Simulation summary

Y<sub>2</sub>Ti<sub>2</sub>O<sub>5</sub>Te<sub>2</sub> (I4/mmm) / r²SCAN+rVV10 / mean Y on-site force constant 161 N/m / mean Ti on-site force constant 302 N/m / mean O on-site force constant 169 N/m / mean Te on-site force constant 96 N/m